## InAu$_{3}$Pd$_{2}$ (Fddd)
DFT (r2SCAN) results
bulk resistivity times mean free path along the axis where the product is largest: 13.2 ×10⁻¹⁶ Ω m²

## In$_{6}$PtGe$_{2}$ (P-62m)
DFT (r2SCAN) results
bulk resistivity times mean free path along the axis where the product is largest: 15.0 ×10⁻¹⁶ Ω m²